Calculations on LiNbO3 (R3c) (LiNbO3-type structure, in shear on (11-20) along [1-100], other stresses relaxed) with DFT (r2SCAN) yield a relative volume change at 17.5% shear strain of 2.7 %, a relative volume change at 19.2% shear strain of 3.7 % and a relative volume change at 21% shear strain of 6.3 %.